Calculated properties

4H-SiC(0001), with one OH on each top Si atom, reaction O-H* + InMe3 → O-InMe2* + CH4 (first ligand exchange), 0.98 nm² cell; HSE06-D3(BJ)//r2SCAN+rVV10 with a CCSD(T) cluster correction (remark: r2SCAN+rVV10 missed its lab check on barriers; on the hexagonally stacked one of this polytype's two terraces); activation barrier (from the adsorbed state): 0.70 eV; transition-state energy (relative to the separated reactants): -0.01 eV; reverse barrier (from the adsorbed products): 1.98 eV; overall barrier (largest rise from any state to a later one, desorption included): 0.70 eV
β-Si3N4(0001) with 6.0 NH2 and 6.0 NH per nm², etch step (*N)2(*NH)TiF + HF(g) → (*N)2TiF2···*NH2 (HF adding across the Ti-N back bond (to *NH); Ti in place of the reacting Si atom), 1.50 nm² cell; HSE06-D3(BJ)//r2SCAN+rVV10 with a ωB97M-V cluster correction (remark: r2SCAN+rVV10 missed its lab check on barriers); activation barrier (from the adsorbed state): 0.74 eV; transition-state energy (relative to the separated reactants): 0.04 eV; reverse barrier: 0.96 eV
(2×1) dimer reconstruction of silicon (100) bearing one chemisorbed hydrogen atom on each dimer atom, reaction Si-H* + SiH2(NEt2)2 → Si-NEt2* + SiH3(NEt2) (ligand's swap with surface hydrogen), lateral cell size 1.18 nm²; HSE06-D3(BJ)//r2SCAN+rVV10 with a ωB97M-V cluster correction (remark: not checked against measurements; a higher saddle may lie on the way; a lower path may exist; crowded by its periodic images); activation barrier (from the adsorbed state): 1.25 eV; transition-state energy (relative to the separated reactants): 0.50 eV; reverse barrier (from the adsorbed products): 1.01 eV; overall barrier (largest rise from any state to a later one, desorption included): 1.25 eV
Si0.5Ge0.5(100)-(2×1), with one H on each dimer atom, etch step H2O2(g) → H2O (near the surface, with no covalent bond to it) + O (on a further Si and a further Si), with the surface's Si-Si parted (the first reaction of H2O2 near the Si-Ge back bond of (*Ge)2(*GeH)SiH), near the site: one Ge that starts bonded to Si at 2.39, Si at 2.40, Si at 2.44 and Ge at 2.45 Å, 1.22 nm² cell; RPBE//r2SCAN+rVV10 (remark: r2SCAN+rVV10 missed its lab check on barriers; another bond may react more easily; one random arrangement of the alloy); activation barrier (from the adsorbed state): 0.82 eV; transition-state energy (relative to the separated reactants): 0.95 eV; reverse barrier: 4.94 eV; overall barrier (largest rise from any state to a later one): 0.95 eV